DFT results

crystal, symmetry, system, theory, result
IrPtBe2, "Fm-3m, #225", (210)-oriented surface, DFT-PBE, surface energy γ 2.57 J m⁻²
B-doped 4H-SiC (10^16.1 cm⁻³) grown at 1600 °C with an anion share of 1, -, -, VASP (PBEsol), log10 of the p-type carrier density in 1/cm³ 16.00; acceptor ionization energy 0.160 eV; log10 of the solubility limit in cm⁻³ 19.30; thermodynamic supersaturation -1.35 eV
TlBiCl6, "C2/m, #12", -, optB86b-vdW, formation enthalpy -0.98 eV/atom
"Si:H (3 H added, 1 Si removed, charge +1, geometry 108426)", -, -, DFT (r2SCAN), relative energy (starting structure = 0) -1.43 eV